| Formula | System | Method | Remark | Result |
|---|---|---|---|---|
| exchange reaction SiHCl3(g) + SiH2I2(g) → SiHCl2I(g) + SiH2ClI(g) | - | r2SCAN-D4//ωB97X-D3(BJ) | not checked against measurements | 298 K reaction enthalpy 6.4 kJ/mol |
| reaction of WCl5 with Si2H6 to form W(SiH3)Cl4 and SiH3Cl in the gas phase | - | PW6B95-D3(BJ)//ωB97X-D3(BJ) | not checked against measurements; strong spin-orbit coupling is left out | 298 K reaction enthalpy -15.6 kJ/mol |
| gas-phase reaction Pb(NEt2)2 → Pb(NHEt)(NEt2) + C2H4 | - | ωB97M-V//PBE0-D3(BJ) | not checked against measurements | ΔH_298K for the reaction 62.2 kJ/mol; Gibbs free energy of reaction at 298 K and 1 bar 12 kJ/mol; Gibbs free energy of reaction at 500 K and 1 bar -23 kJ/mol; Gibbs free energy of reaction at 700 K and 1 bar -58 kJ/mol |
| exchange reaction RhCl(CO)2(g) + AlH(CH3)2(g) → RhH(CO)2(g) + Al(CH3)2Cl(g) | - | CCSD(T)//ωB97X-D3(BJ) | not checked against measurements | 298 K reaction enthalpy -88.6 kJ/mol |
| gas-phase reaction Al(CH2CHCH2)(C2H5)2 → Al(C2H5)2 + CH2CHCH2 | - | r2SCAN+rVV10//PBE0-D3(BJ) | not checked against measurements | ΔH_298K of reaction 271.4 kJ/mol |
| the gas-phase ligand exchange Hf(CH3O)4 + AlH3 → HfH(CH3O)3 + AlH2(CH3O) | - | PW6B95-D3(BJ)//ωB97X-D3(BJ) | not checked against measurements | 298 K reaction enthalpy 23.3 kJ/mol |
| gas-phase reaction Si3H8 → SiH3SiHSiH3 + H | - | rev-vdW-DF2//PBE0-D3(BJ) | not checked against measurements | ΔH_298K of reaction 355.3 kJ/mol |
| gas-phase reaction Mo(CO)5 + cyclo[NHSiH2NHSiH2] → MoH(cyclo[NSiH2NHSiH2])(CO)5 | second reactant: a molecular model of a silazane ring of two Si; surface modeled: silicon nitride | ωB97M-V//ωB97X-D3(BJ) | not checked against measurements; a structure keeps a stray imaginary mode | 298 K reaction enthalpy 11.9 kJ/mol; reaction free energy ΔG at 100 °C and 1 bar 68.9 kJ/mol; reaction free energy ΔG at 200 °C and 1 bar 85.3 kJ/mol; reaction free energy ΔG at 300 °C and 1 bar 101.6 kJ/mol; reaction free energy ΔG at 400 °C and 1 bar 117.9 kJ/mol |
| gas-phase reaction AlHCl2 → AlCl + HCl | - | r2SCAN+rVV10//PBE0-D3(BJ) | the same calculation in ωB97M-V missed its lab check | ΔH_298K of reaction 235.0 kJ/mol |
| gas-phase reaction (CH3)2NNH2 → N(CH3)2 + NH2 | - | r2SCAN+rVV10//PBE0-D3(BJ) | not checked against measurements | ΔH_298K of reaction 228.5 kJ/mol |
| gas-phase ligand exchange Ru(C2H5)Cp(CO)2 + SiCl4 → RuCpCl(CO)2 + SiCl3CH2CH3 | - | PBE0-D3(BJ)//ωB97X-D3(BJ) | not checked against measurements | 298 K reaction enthalpy -25.1 kJ/mol |
| the gas-phase reaction PtF2 → PtF + F | - | PBE0-D3(BJ) | not checked against measurements; spin-orbit coupling is treated only roughly | ΔH_298K of reaction 428.2 kJ/mol; reaction entropy ΔS at T = 298 K and p = 1 bar 141 J/(mol K) |
| gas-phase reaction WO2Cl2 + HI → WO2ClI + HCl | - | r2SCAN-D4//ωB97X-D3(BJ) | the same calculation in ωB97M-V missed its lab check on transition metals' reaction enthalpies | 298 K reaction enthalpy 6.0 kJ/mol |
| exchange reaction HfCl4(g) + AlI3(g) → HfCl3I(g) + AlClI2(g) | - | ωB97M-V//ωB97X-D3(BJ) | not checked against measurements | 298 K reaction enthalpy 6.5 kJ/mol; reaction free energy ΔG at 100 °C and 1 bar -0.9 kJ/mol; reaction free energy ΔG at 200 °C and 1 bar -2.9 kJ/mol; reaction free energy ΔG at 300 °C and 1 bar -4.8 kJ/mol; reaction free energy ΔG at 400 °C and 1 bar -6.8 kJ/mol |
| gas-phase reaction Ti(NEt2)(OMe)3 → Ti(NHEt)(OMe)3 + C2H4 | - | ωB97M(2)//PBE0-D3(BJ) | not checked against measurements | ΔH_298K for the reaction 84.8 kJ/mol |
| gas-phase reaction between MoO2F2 and CH3OH yielding the addition product Mo(OHCH2O)(OH)F2 | - | PBE0-D3(BJ)//ωB97X-D3(BJ) | not checked against measurements | 298 K reaction enthalpy 45.0 kJ/mol |